Calculated properties

Calculations on Ta$_2$BaS$_6$ (space group P-31m) with HSE06 yield a V/N of 27 Å^3/atom.

Calculations on SnAg$_2$GeCl$_6$ (space group R3) with r²SCAN yield a V/N of 29 Å^3/atom.

With r2SCAN+SOC, we obtain for Ti$_2$NP (space group R3m) a V/N of 12 Å^3/atom.

With HSE06, we obtain for HgMgO$_2$ (space group R-3m) (at 8 gigapascals) a V/N of 13 Å^3/atom.